First-principles data

At the DFT (r2SCAN) level, Zr at the (11-21)[1-100] symmetric tilt grain boundary of hcp Ru (one solute atom per 0.84 nm²) (remark: not checked against measurements; the host has moments that may be an artifact) shows a free-surface segregation energy, ΔE$_{seg}$^FS, relative to substitutional solute in bulk Ru, with the solute where cleavage leaves it (negative = segregation favored) of -1.47 eV.

According to DFT (r2SCAN), tin segregated at the Ru(0001)∥Ta-terminated WC-type TaN(0001) coincidence interface (one solute atom per 1.01 nm², matched at 16:13 surface cells, rotated by 13.9°, TaN strained by 2.2% and 2.2%) (remark: not checked against measurements; an idealized interface, with no sites tried inside the TaN; the host has moments that may be an artifact; the conductor would break within itself first) has a solute segregation energy to the free Ru fracture surface relative to a substitutional site in bulk Ru (negative if bound) of -2.54 eV.

At the DFT (r2SCAN) level, Sn at the Ru(0001)/Si-terminated 3C-SiC(111) coincidence interface (one solute atom per 0.76 nm², matched at 4:3 surface cells, rotated by 30°, SiC strained by 1.4% and 1.4%) (remark: not checked against measurements; an idealized interface, with no sites tried inside the SiC; includes a transfer of charge that parted faces wouldn't have) shows a fracture-surface segregation energy of a solute from a substitutional site in bulk Ru to the SiC fracture surface, negative if bound of -2.13 eV.

According to DFT (r2SCAN), Pt at the Ru/TiN coincidence phase boundary, (0001) plane of Ru against the Ti-terminated (111) plane of TiN (one solute atom per 1.01 nm², matched at 16:13 surface cells, rotated by 13.9°, TiN strained by 0.3% and 0.3%) (remark: not checked against measurements; an idealized interface, with no sites tried inside the TiN; the conductor would break within itself first) has a solute segregation energy to the free Ru fracture surface relative to a substitutional site in bulk Ru (negative if bound) of -0.68 eV.